Simulation summary

Crystal	System	Functional	Remark	Result
am-Al$_{2}$O$_{3}$ with a surface OH concentration of 7.2 per nm²	C atom (bonded to 3 H and N; one of 10 alike) of intact adsorbed Ta(NMe2)5, adsorbed at a surface density of 0.45 × 10¹⁴ per cm²	r2SCAN ΔSCF on r2SCAN+rVV10 geometries	its lab check passed, but had no case like this; one small patch, and a learned potential made the glass; the surface is metastable, as it has a lower form; partly dissociated, with a bond stretched by over 18%; at best metastable, as a reacted form is lower; a bond of the surface opens	E$_{B}$(C 1s) (adsorbate-free surface E$_{vac}$ = 0, calibrated to one experimental line) 290.30 eV
fluorinated m-HfO$_{2}$(-111) slab with 18.3 F atoms per nm² of surface	C atom (bonded to 2 H, C and S) of intact adsorbed BuSH, adsorbed at a surface density of 0.76 × 10¹⁴ per cm²	HSE06 ΔSCF on r2SCAN+rVV10 geometries	its lab check passed, but had no case like this; the surface is metastable, as it has a lower form; a bond of the surface opens	E$_{B}$(C 1s) (adsorbate-free surface E$_{vac}$ = 0, calibrated to one experimental line) 291.32 eV
bare, unpassivated NiSi(010) (space group No. 62, Pnma setting, b shortest)	C atom (bonded to 3 H and C; one of 4 alike) of intact adsorbed Si(OEt)4, adsorbed at a surface density of 0.44 × 10¹⁴ per cm²	PBEsol ΔSCF on r2SCAN+rVV10 geometries	its lab check passed, but had no case like this; the thin slab distorts; the surface is metastable, as it has a lower form	C 1s core-level binding energy relative to E$_{F}$ (calibrated against one experimental peak) 285.47 eV
pristine Cu(110)	C atom (in C3H9Si; bonded to 3 H and Si; one of 3 alike) of the adsorbed product of the step SiMe3(NMe2) → SiMe3* + NMe2*, adsorbed at a surface density of 0.93 × 10¹⁴ per cm²	RPBE ΔSCF on r2SCAN+rVV10 geometries	its lab check passed, but had no case like this; the product may have lower forms	C 1s core-level binding energy relative to E$_{F}$ (calibrated against one experimental peak) 283.80 eV
bare rutile-phase TiO$_{2}$ (110) substrate	C atom (in C2H3O2; bonded to 3 H and C) of reacted acetic acid (split into C2H3O2 (on Ti) and H (on O)), adsorbed at a surface density of 0.87 × 10¹⁴ per cm²	PBEsol ΔSCF on r2SCAN+rVV10 geometries	other products may be lower	E$_{B}$(C 1s) (adsorbate-free surface E$_{vac}$ = 0, calibrated to one experimental line) 291.15 eV
pristine Ru(0001)	C atom (bonded to 3 H and Hf, and to 3 Ru of the surface) of intact adsorbed Hf(MeCp)2Me(OMe), adsorbed at a surface density of 0.63 × 10¹⁴ per cm²	PBEsol ΔSCF on r2SCAN+rVV10 geometries	its lab check passed, but had no case like this; partly dissociated, with a bond stretched by over 18%; at best metastable, as a reacted form is lower	C 1s core-level binding energy relative to E$_{F}$ (calibrated against one experimental peak) 284.80 eV
OH-terminated α-cristobalite SiO$_{2}$(101) bearing 4.9 single Si–OH groups per square nanometer	C atom (in C12H31GaN3; bonded to 2 H, N and C; C-N 1.49 Å, C-C 1.51 Å; one of 2 alike) of reacted Ga(NEt2)3 (turned into C12H31GaN3 (with H from the slab, on O)), adsorbed at a surface density of 0.61 × 10¹⁴ per cm²	r2SCAN ΔSCF on r2SCAN+rVV10 geometries	its lab check passed, but had no case like this; other products may be lower	E$_{B}$(C 1s) (adsorbate-free surface E$_{vac}$ = 0, calibrated to one experimental line) 291.77 eV
AlN(0001) surface with three F atoms per four surface Al atoms	C atom (bonded to H and 2 C; one of 3 alike) of intact adsorbed pyridine, adsorbed at a surface density of 1.00 × 10¹⁴ per cm²	HSE06 ΔSCF on r2SCAN+rVV10 geometries	its lab check passed, but had no case like this; the slab has an unscreened polarization field; the slab's own field lowers the top's lines by roughly 0.55 eV against the substrate's; a bond of the surface opens	E$_{B}$(C 1s) (adsorbate-free surface E$_{vac}$ = 0, calibrated to one experimental line) 290.82 eV
Ge(100)-p(2×2) (clean, buckled dimers)	C atom (in C2H6Al; bonded to 3 H and Al; one of 2 alike) of the adsorbed product of the step AlMe3 → AlMe2* + Me*, adsorbed at a surface density of 0.78 × 10¹⁴ per cm²	PBEsol ΔSCF on r2SCAN+rVV10 geometries	its lab check passed, but had no case like this; the product may have lower forms	E$_{B}$(C 1s) (adsorbate-free surface E$_{vac}$ = 0, calibrated to one experimental line) 287.82 eV
pristine Ir(111)	C atom (bonded to 3 H and C; one of 3 alike) of intact adsorbed dicobalt hexacarbonyl tert-butylacetylene, adsorbed at a surface density of 0.63 × 10¹⁴ per cm²	r2SCAN ΔSCF on r2SCAN+rVV10 geometries	its lab check passed, but had no case like this; partly dissociated, with a bond stretched by over 18%; at best metastable, as a reacted form is lower	C 1s core-level binding energy relative to E$_{F}$ (calibrated against one experimental peak) 283.43 eV